DFT results

We ran DFT (r2SCAN) on Cu2AgPSe4 (I-42m) and found that its shear modulus of elasticity is 20 GPa and its Young's modulus is 54 GPa.

We ran r2SCAN+U+rVV10 on TlMnBr3 (Cmcm) and found that its atomic volume is 28.2 Å³/atom.

When inverse spinel SnMg2O4 (Imma) is calculated with a fit to the RPA's screening (on r2SCAN's bands), the range-separation parameter μ is 1.40 Å⁻¹.

We ran DFT (r2SCAN) on the (110) surface plane of GaCd2Ag2AsSe6 (Cm) and found that its surface formation energy is 0.32 J/m².